First-principles data

PBEsol on rescaled r2SCAN geometries run on orthorhombic titanium monosilicide (Pnma), I trapped at a vacancy of Ti, I with 6 Si and 4 Ti neighbours, host Si off its lattice sites, vacancy formation included, μ_I from I2 gas, μ_Ti from elemental Ti (remark: not checked against measurements) finished: E_sol (no ZPE) = 5.44 eV, zero-point-corrected dissolution energy (zero-point term from r²SCAN) = 5.47 eV
DFT (r2SCAN) run on interstitial oxygen in amorphous indium gallium zinc oxide (In:Ga:Zn = 1:2:1), at a site where it rests at charge 0 as a peroxide ion, with O bonded to Ga at 1.91 Å, Zn at 1.94 Å, and O bonded to Ga at 1.87 Å (remark: a learned potential made the glass; not checked against measurements, and a related check on crystals missed; a single hole may be bound too weakly; one site in one model; includes a lasting rearrangement of the glass) finished: effective electron correlation energy (U) = 0.16 eV
rev-vdW-DF2 run on surface decomposition of CH3* to CH2* + H* on the Al termination of NiAl(100) (remark: this method missed its lab check) finished: intrinsic activation energy of the surface step, from the adsorbed reactant = 1.30 eV
optB88-vdW on rev-vdW-DF2 geometries run on bare Ag(111) substrate, ordered monolayer of the phosphonic acid C6H7O3P (R-PO(OH)2 → RPO3* + H2, R = phenyl), molecular coverage 3.97 nm⁻², 2 per periodic cell (remark: not checked against measurements; noisy by about 0.05 eV) finished: work function of the unfunctionalized surface = 4.81 eV
HSE06 ΔSCF on r2SCAN+rVV10 geometries run on clean (001)-oriented monoclinic HfO2 surface, F atom (bonded to C) of intact adsorbed CHF3, at a coverage of 0.95/nm² (remark: not checked against measurements; the surface is metastable, as it has a lower form; a bond of the surface opens) finished: F 1s binding energy shift relative to F bonded to C in gas-phase CHF3 = 0.64 eV
harmonic transition-state theory on RPBE//rev-vdW-DF2 run on splitting of surface-bound HCl into adsorbed chlorine and hydrogen atoms on Ni(111) (remark: the path may rise further; only an estimate, as no saddle converged; the reactant is unbound in this method, so this means little) finished: log10 k_fwd (s⁻¹) at 200 °C = 13.0, log10 k_fwd (s⁻¹) at 300 °C = 13.1, log10 k_fwd (s⁻¹) at 400 °C = 13.1
harmonic transition-state theory on rev-vdW-DF2 run on surface reaction SiHCl3* → SiHCl2* + Cl* on silicon-terminated tetragonal MoSi2(112) precovered with 8.1 CO/nm², slab area 1.24 × 10⁻¹⁴ cm² per cell (remark: this method missed its lab check on clean surfaces' barriers; the surface itself rearranges; the layer rearranges into a lower form than its reference; an adsorbed state may be short-lived; the layer has a lower arrangement that the search missed; the barrier may be too high, as the path starts above the reactants' lowest state; counts from the reactant's rearranged layer; the top may be too high, as its layer is in a higher form than the reactant's; may include a further rebuilding of the surface; a lower path, on which other bonds change too, may exist; may be too fast, as any rise to the separated fragments isn't counted) finished: log10 k_fwd (s⁻¹) at 200 °C = -5.2, log10 k_fwd (s⁻¹) at 300 °C = -2.2, log10 k_fwd (s⁻¹) at 400 °C = -0.1
DD-PBE0 on r2SCAN geometries run on antimony interstitial in amorphous AlN, q = +1 e, Fermi level in mid-gap, arithmetic mean over the global-minimum sites of the cells (remark: not checked against measurements; a learned potential made the glass; the glass settled further in some cells) finished: solution energy relative to an isolated Sb atom = -0.31 eV
harmonic transition-state theory on RPBE//rev-vdW-DF2 run on surface step Si(CH3)(CHCH2)* → SiCHCH2* + CH3* on aluminum/copper-terminated θ-CuAl2(101) finished: log10 of the reverse rate coefficient in s⁻¹ per surface site at 300 °C, for unit coverages of the reacting species = 3.4
r2SCAN+rVV10 run on short-circuited metal-ferroelectric-metal capacitor with (001)-oriented Pca21 Hf0.5Zr0.5O2 and RuAl(110) electrodes, 8 cation planes thick, ordered alloy, CsCl-type RuAl strained to fit the film, abrupt single-domain model, polarization counted from cubic fluorite, with 1/2 O added for each outermost cation at its top interface, polarized toward the top interface, at the interface that the polarization points toward (remark: not checked against measurements; the film reconstructed here) finished: surface density of contacts between the film's Zr and the electrode's Al = 5.0 per nm², minimum distance between Zr in the film and Al in the electrode = 2.92 angstrom, average Zr–Al contact length (Zr in the film, Al in the electrode) = 3.02 angstrom, surface density of contacts between the film's Hf and the electrode's Al = 5.0 per nm², minimum distance between Hf in the film and Al in the electrode = 3.10 angstrom, average Hf–Al contact length (Hf in the film, Al in the electrode) = 3.26 angstrom
r2SCAN ΔSCF on r2SCAN+rVV10 geometries run on Mo(110), with half a layer of O in threefold hollows (2×1), C atom (in C2H6N; bonded to 3 H and N; C-N 1.46 Å) of reacted Ta(NMe2)5 (split into C8H24N4Ta (on Mo and O) and C2H6N (on Mo)), coverage 0.89 per nm² (remark: not checked against measurements; other products may be lower) finished: C 1s XPS chemical shift vs. C bonded to 3 H and N in gas-phase Ta[N(CH3)2]5 (adsorbate-free surface work function added) = -0.30 eV
r2SCAN-D4/SMD//B3LYP-D4 run on the aqueous cleavage of the Si-N bond of Si(CH3)2(NH2)-NHSiH3 (a cluster model of SiCN) by two HF, 3 further explicit waters, etchant at 1 mol/L, its parts already together, associative path (remark: this method missed its lab check; ωB97M-V's Si-N barriers are far below those from measured etch rates) finished: Gibbs energy of activation at 25 °C taken as the largest increase from the reactants or any preceding minimum = 36.9 kJ/mol, log10 k (Eyring, per bond, k in s⁻¹, 25 °C, 1 M preassociated etchant) = 6.3
harmonic transition-state theory on r2SCAN+rVV10//rev-vdW-DF2 run on reaction AlCpI* → AlI* + (Cp)* on Al/Cu-terminated η2-CuAl(001) (axes b < c < a) (remark: the same calculation in rev-vdW-DF2 missed its lab check on barriers; the saddle has no imaginary mode on a rigid slab) finished: log10 of the reverse rate coefficient in s⁻¹ per surface site at 300 °C, for unit coverages of the reacting species = 6.1
LAK on r2SCAN geometries run on amorphous In2O3 (a-In2O3), In atom (bonded to 6 O; 3.08 Å from the defect) at an O vacancy holding two H (charge 0; as two H on metals; the missing O was bonded to 4 In; nearest metals In at 2.0 Å, In at 2.2 Å, In at 2.3 Å, In at 2.4 Å and In at 3.3 Å) (remark: such values missed their lab check, which had only other elements; a learned potential made the glass) finished: C_Q (e²qQ/h) of ¹¹⁵In = -122 MHz
hybrid DFT (HSE06) run on β-trisilicon tetranitride, point defect Cd_Si, charge 0, spin 1, about Cs symmetry, nucleus: N with 2 Si at 1.71 Å and 1 Cd at 2.13 Å, 3.22 Å from the atom with the most spin finished: smallest-magnitude principal value of the ¹⁴N hyperfine tensor = -5.03 MHz, ¹⁴N principal hyperfine coupling constant (middle by magnitude) = -5.47 MHz, ¹⁴N HFC tensor principal value of greatest magnitude = 43.9 MHz, core spin-polarisation contribution to the ¹⁴N Fermi contact term = -16.3 MHz
optB88-vdW//rev-vdW-DF2 run on dissociation of adsorbed CH2 into CH* and H* on Al-terminated ZrAl3(110) (D0₂₃ structure) (remark: the same calculation in rev-vdW-DF2 missed its lab check) finished: intrinsic activation energy of the surface step, from the adsorbed reactant = 1.22 eV